First-principles data

Crystal & Space group & System & Functional & Remark & Result \\
\hline
reaction Ni(CH2CHCH2)(Cp)* → Ni(CH2CCH2)(Cp)* + H* on Si-terminated NiSi2(111) precovered with 5.2 H per nm² & - & 1.15 nm² cell & optB88-vdW//rev-vdW-DF2 & the same calculation in rev-vdW-DF2 missed its lab check on clean surfaces' barriers; the saddle is mainly another motion than the bond's breaking; the clean surface's value is doubtful & E$_{TS}$(covered) − E$_{TS}$(clean), both relative to the gas phase 0.47 eV \\
tungsten carbide & No. 187 & P bound to the W vacancy, P next to 3 C and 1 W & DFT (r2SCAN) & not checked against measurements; the small cell strains the interstitial, raising its energy & binding energy of interstitial phosphorus to the vacancy excluding ZPE (positive for attraction) 6.75 eV; vacancy trapping energy of interstitial phosphorus with zero-point correction (positive when trapping is favorable) 6.79 eV \\
C dangling bond (backed by three Si, a C adatom over a second-layer C) with P in place of the C near the interface of SiO2 on the polar faces of 4H-SiC & - & 0.4 Å into the amorphous SiO2 from interface 1, the Si face, (0001), of 4H-SiC against SiO2 & hybrid DFT (HSE06) & one site in one model; one charge is only metastable; this method missed its lab check & ε(0/-1) − E$_{VBM}$, 4H-SiC 3.62 eV; ε(-1/-2) − E$_{VBM}$, 4H-SiC 3.74 eV \\
shorted metal-ferroelectric-metal structure of Pca2_1 Hf$_{0.5}$Zr$_{0.5}$O$_{2}$(111) with Ru(0001) as top and bottom electrodes & - & 6 cation planes thick, ordered alloy, hcp Ru strained to fit the film, abrupt single-domain model, polarization counted from cubic fluorite, with Zr in place of all the outermost cations at its top interface, polarized away from the top interface & LDA on r²SCAN+rVV10 geometries & the same calculation in HSE06 missed its lab check & n-type Schottky barrier with polarisation pointing away from the interface 1.52 eV; electron injection barrier at the electrode to which the polarization points 1.68 eV; hole Schottky barrier height with polarization pointing away from the interface 2.45 eV; p-type Schottky barrier with polarisation pointing towards the interface 2.28 eV \\